Crystal & Method & Shortest distance to an Al atom at the transition state of the lowest-barrier hop [Å] & Δz from the clean surface's topmost atom, at the saddle point of the hop with the lowest activation energy [Å] & Bader charge in the transition state (TS) of the easiest hop [e] & Magnitude of the Hirshfeld atomic spin population N↑ − N↓ of the adatom at the easiest hop's saddle point [μ_B] \\
\hline
individual Ir adatom on Al(111) at +1.5% (tensile) in-plane biaxial strain & r2SCAN+rVV10 & 2.31 & 1.54 & -2.31 & 0.00 \\